Compound, Symmetry, System, Theory, Remark, Result
acetylacetonate adsorbed on Mo(321), -, "1.11 nm² cell, acac: acetylacetonate", rev-vdW-DF2, "at best metastable in rev-vdW-DF2; a forced packing, past saturation", Φ at 5.4 adsorbates per nm² 3.73 eV; mean Bader charge per adsorbate at 5.4 per nm² -0.78 e
"(110) facet of CoSi2, Co/Si-terminated, with adsorbed NH3", -, lateral cell area: 1.21 nm², rev-vdW-DF2, "at best metastable in rev-vdW-DF2; a forced packing, past saturation; the program warned about an electronic state", Φ at 7.4 adsorbates per nm² 2.40 eV; mean Bader charge per adsorbate at 7.4 per nm² -0.13 e
cubic TaN(100) + 7.8 F/nm² (adsorbed on the bare surface), -, A = 0.77 nm² per surface cell, r2SCAN+rVV10, r2SCAN+rVV10's magnetism here may be an artefact; the starting surface has a lower form, surface work function 6.34 eV; change in surface work function compared with the surface before modification 3.22 eV
"O-covered Cu(100) at a coverage of 7.9 O atoms/nm², starting from the clean surface", -, A = 1.01 nm² per surface cell, RPBE//r2SCAN+rVV10, r2SCAN+rVV10 missed its lab check on level shifts, surface work function 5.02 eV; change in surface work function compared with the surface before modification 0.68 eV
SiH on Ir(111), -, lateral cell area: 1.03 nm², rev-vdW-DF2, -, Φ at 1.0 adsorbates per nm² 5.43 eV; mean Bader charge per adsorbate at 1.0 per nm² 1.18 e; Φ at 3.9 adsorbates per nm² 4.67 eV; mean Bader charge per adsorbate at 3.9 per nm² 1.16 e; Φ at 5.8 adsorbates per nm² 4.34 eV; mean Bader charge per adsorbate at 5.8 per nm² 1.14 e
an adlayer of CHC on Mo/Si-terminated tetragonal MoSi2(110), -, 1.25 nm² cell, rev-vdW-DF2, the surface itself rearranges; at best metastable in rev-vdW-DF2, Φ at 9.6 adsorbates per nm² 3.70 eV; mean Bader charge per adsorbate at 9.6 per nm² -1.02 e
an adlayer of CO on Al/Ir-terminated IrAl(110), -, 1.02 nm² cell, rev-vdW-DF2, -, Φ at 1.0 adsorbates per nm² 5.33 eV; mean Bader charge per adsorbate at 1.0 per nm² -0.19 e; Φ at 3.9 adsorbates per nm² 5.54 eV; mean Bader charge per adsorbate at 3.9 per nm² -0.18 e; Φ at 5.9 adsorbates per nm² 5.51 eV; mean Bader charge per adsorbate at 5.9 per nm² -0.18 e
one Y atom on free-standing monolayer 1H-NbS2 with one S vacancy in the upper face, -, "where it lands from above, in a periodic sheet of 47 atoms", rev-vdW-DF2, -, work function of the atom-bearing side 5.16 eV
titanium mononitride, Fm-3m, "self-supporting film (orientation (100), thickness 0.64 nm), 3 atomic planes, ordered array of 5.6 F adatoms per nm² on the upper surface", PBEsol on rescaled r2SCAN geometries, this method missed its lab check on elements' work functions, WF (avg. of top and bottom faces) 4.20 eV
tantalum metal, Im-3m, "self-supporting film (orientation (110), thickness 3.04 nm), number of atomic layers N = 13", PBEsol on rescaled r2SCAN geometries, this method missed its lab check on elements' work functions, WF 4.83 eV
RuAl, Pm-3m, "free-standing 0.82 nm diameter [100] nanowire, 12 atoms per repeat, as Al6Ru6", PBEsol on rescaled r2SCAN geometries, this method missed its lab check on elements' work functions, WF 4.40 eV
VSi2, P6222, "free-standing 0.84 nm thick (0001) film, 4 atomic layers", RPBE on rescaled r2SCAN geometries, this method missed its lab check on elements' work functions, WF 3.97 eV